{"formula": "Hf3Zr2N5", "sg": "Cm", "xc": "r2SCAN", "density of states within about 0.4 eV of the Fermi level [states/eV per atom]": 0.307}
{"formula": "InSnSb2", "sg": "R-3m, #166", "xc": "r2SCAN", "density of states within about 0.4 eV of the Fermi level [states/eV per atom]": 0.477}
{"formula": "Nb5Pt4Cu", "sg": "P4/mmm", "case": "neutral Cu vacancy, 40-atom cell, from the pure elements", "xc": "r²SCAN+SOC", "remark": "doubtful", "defect formation energy [eV]": 2.27}
{"formula": "ordered Hf0.5Zr0.5SSe", "sg": "C2/m, #12", "case": "two-dimensional (2D) nanosheet, 3 monolayers", "xc": "optB88-vdW", "mean electron mass [electron masses]": 0.43}
{"formula": "Ba2Ca2SbBiS", "sg": "I4mm, #107", "case": "(100) slab, thickness t = 13.0 Å", "xc": "PBEsol", "work function [eV]": 2.85}
{"formula": "Ag2In5", "sg": "I4/mmm, #139", "case": "Al at the In position (Al_In) (site 2 of 3), 1/25 substitution", "xc": "LDA", "density of states within about 0.4 eV of the Fermi level [states/eV per atom]": 0.396}
{"formula": "NaCdAs", "sg": "F-43m, #216", "case": "(110) slab, thickness t = 4.6 Å", "xc": "r2SCAN", "surface energy [J/m²]": 0.35}
{"formula": "stannite CZTS", "xc": "HSE06", "computed band gap [eV]": 1.31}
{"formula": "Ba2AgZn3In4", "sg": "P-4m2", "case": "neutral H interstitial, 30-atom cell", "xc": "r2SCAN", "density of states within about 0.4 eV of the Fermi level [states/eV per atom]": 0.462}
{"formula": "Nb2MoGa2", "sg": "P4/mbm", "case": "(100) surface, 13.5 Å film", "xc": "PBEsol", "surface energy [J/m²]": 2.63}
{"formula": "nickel tantalate", "sg": "P42/mnm, #136", "case": "(100) slab, thickness t = 7.1 Å", "xc": "r2SCAN", "computed band gap [eV]": 1.90}
{"formula": "KReClF5", "sg": "I4mm, #107", "xc": "PBEsol", "volume [Å³ per atom]": 24.7}
{"formula": "CaPbTi2O6", "sg": "P4mm, #99", "case": "neutral antisite Pb on the Ca sublattice (Pb_Ca), relative to the pure elements, supercell of 40 atoms", "xc": "PET-OMat-S (machine-learned potential)", "remark": "doubtful: it relaxed to a cell whose proportions differ from the given one's by over 8%", "defect formation energy [eV]": 3.73}
{"formula": "ScIr3B2", "sg": "P6/mmm, #191", "case": "Mg at the Sc position (Mg_Sc), doped with 25% magnesium", "xc": "r2SCAN", "remark": "doubtful: the cells may differ in a second way, such as a distortion that only some of them made, so their differences needn't come from the stated change", "lattice constant a [Å]": 5.521, "lattice constant c [Å]": 2.904, "mean distance from the doped site to its 20 nearest neighbours [Å]": 3.113, "change in volume per atom [%]": -0.733}
{"formula": "germanium diselenide", "sg": "Fdd2, #43", "xc": "PBEsol", "computed band gap [eV]": 1.37, "experiment": "GeSe2 (amorphous): optical gap 2.25 eV"}
{"formula": "TiPt3SSe7", "sg": "Cm, #8", "case": "neutral Pt vacancy (V_Pt) (site 2 of 3), relative to the pure elements, supercell of 24 atoms", "xc": "LDA", "remark": "doubtful: it includes the strain energy of another functional's geometry", "defect formation energy [eV]": 2.71}
{"formula": "Ruddlesden–Popper potassium tetrafluoronickelate(II)", "case": "(001) slab, thickness t = 13.0 Å", "xc": "r2SCAN", "remark": "not the ground state", "electron affinity [eV]": 1.82}
{"formula": "Rb2CaBr4", "sg": "C2/m, #12", "xc": "PET-MAD-S 1.6 (machine-learned potential)", "shear modulus (Hill average) [GPa]": 9.99, "Young's modulus (Hill average) [GPa]": 24.91, "Poisson's ratio (Hill average)": 0.247, "longitudinal speed of sound in a polycrystal [km/s]": 2.898, "transverse speed of sound in a polycrystal [km/s]": 1.679, "elastic Debye temperature [K]": 168.8}
{"formula": "Na3NpO4", "sg": "Fmmm, #69", "xc": "HSE06", "remark": "doubtful", "computed widest gap near the Fermi level [eV]": 2.961}
{"formula": "CaIr2Zn4", "sg": "I4/mmm, #139", "xc": "PET-OMAD-S (machine-learned potential)", "shear modulus (Hill average) [GPa]": 49.07, "Young's modulus (Hill average) [GPa]": 131.8, "elastic constant C11 [GPa]": 183.3, "elastic constant C12 [GPa]": 134.3, "elastic constant C13 [GPa]": 92.30, "elastic constant C33 [GPa]": 258.6}
{"formula": "SrNiSi3", "sg": "I4mm, #107", "case": "(100) slab, thickness t = 10.4 Å", "xc": "r2SCAN", "surface energy [J/m²]": 0.96}
{"formula": "iron carbide", "sg": "P6322, #182", "case": "neutral Fe vacancy (V_Fe), C-rich limit, 24-atom supercell", "xc": "HSE06", "remark": "doubtful: it includes the strain energy of another functional's geometry", "defect formation energy [eV]": 1.71}
{"formula": "Ba2CoN2", "sg": "C2/m, #12", "xc": "MACE-MPA-0 (machine-learned potential)", "lowest optical phonon at the zone centre (negative if imaginary) [cm⁻¹]": 56.03}
{"formula": "Y2Pt3Cu", "sg": "P63/mmc, #194", "case": "Zr at the Y position (Zr_Y), 1/12 substitution", "xc": "HSE06", "density of states within about 0.4 eV of the Fermi level [states/eV per atom]": 0.333}
{"formula": "Pt11Al5", "sg": "P2/m, #10", "case": "Zn at the Pt position (Zn_Pt) (site 1 of 7), 1/22 substitution", "xc": "r2SCAN", "lattice constant a [Å]": 5.447, "lattice constant b [Å]": 3.952, "lattice constant c [Å]": 10.84, "mean distance from the doped site to its 12 nearest neighbours [Å]": 2.744, "change in volume per atom [%]": -0.380}
{"formula": "Mg2ScPd3", "sg": "P4/mmm", "case": "neutral Pd-on-Mg antisite, 24-atom cell, from the pure elements", "xc": "r2SCAN", "defect formation energy [eV]": 0.59}
{"formula": "MnRh2In", "sg": "Fm-3m", "case": "Pb substituting for In, 1 in 8", "xc": "PBEsol", "remark": "not the ground state; doubtful", "net spin moment of the cell [μB]": 34.59}
{"formula": "Ba2MgSn6", "sg": "P-3m1, #164", "xc": "PBEsol", "volume [Å³ per atom]": 29.2}
{"formula": "InAl5P2As4", "sg": "P1, #1", "xc": "r²SCAN+D3(BJ)", "computed widest gap near the Fermi level [eV]": 1.981, "computed gap between filled and empty levels [eV]": 1.981}
{"formula": "Co6Hf2ZrSi6", "sg": "C2/m, #12", "xc": "HSE06", "density of states within about 0.4 eV of the Fermi level [states/eV per atom]": 0.291}
{"formula": "MgGaAs", "sg": "C2", "xc": "HSE06", "energy of formation [eV per atom]": -0.41}
{"formula": "Y5ScGa2O2", "sg": "Amm2, #38", "xc": "HSEsol+SOC", "computed band gap [eV]": 0.00}